First-principles data

[hybrid DFT (HSE06)] As dangling bond (backed by one As, one Ga and one In) with added Cl near the interface of Al2O3 on As-terminated In0.5Ga0.5As(001), d = 0.9 Å into In0.5Ga0.5As, interface 1: upper As-term. In0.5Ga0.5As(001)/Al2O3 (remark: one site in one model; shallow levels aren't counted; a lower structure may be missing; the passivant doesn't stay bonded at the defect; the defect moves or rebonds away from this site): thermodynamically stable charge state for E_F at the In0.5Ga0.5As valence band maximum = -1 e, equilibrium charge state with E_F at the conduction band edge of In0.5Ga0.5As = -2 e